Calculated properties

Crystal & Symmetry & Method & Result \\
\hline
Cs2CuFeO4 & I-4 & r²SCAN+U & density 5.16 g/cm³; decomposition energy (negative if stable) 134 meV/atom; D(E_F) 0.29 per eV per atom \\
YBiSe3 & Pnma & PBE & density 6.57 g/cm³; decomposition energy (negative if stable) 41 meV/atom; cohesive energy (E_coh) 4.03 eV per atom \\
BeB2O4 & C2/c & r²SCAN+rVV10 & density 2.46 g/cm³; cohesive energy (E_coh) 6.68 eV per atom \\
BeAl2SiN4 & Pc & r2SCAN & density 3.27 g/cm³; decomposition energy (negative if stable) 19 meV/atom; cohesive energy (E_coh) 5.85 eV per atom \\